Simulation summary

At the transition-state theory on r2SCAN+rVV10 level, the reaction Zn-O + H2O → Zn-OH + H-O of one molecule with one Zn-O bond in amorphous ZnSnO3 (at one 2.01 Å bond picked for a low transition state, with the attacked Zn bonded to 4 O, and the leaving O to 2 Sn and 1 Zn at angles of 98° and 132° to the bond) (remark: not checked against measurements; a learned potential made the glass; other bonds change too; the search is unsure in glasses with a metal; no tunnelling or back reaction) shows a log10 of the first-order rate constant in s⁻¹ at 400 °C for a molecule adjacent to the bond of 9.9 and a log10 of the first-order rate constant in s⁻¹ at 900 °C for a molecule adjacent to the bond of 11.6. According to RPBE ΔSCF on r2SCAN+rVV10 geometries, an N atom (bonded to 2 N, and to Co of the surface) of intact adsorbed benzotriazole on clean Co(0001) surface (coverage 1.19 per nm²) (remark: not checked against measurements) has a core-level N 1s binding-energy shift (relative to N bonded to 2 N in gaseous benzotriazole, after adding the adsorbate-free surface's work function) of -1.78 eV.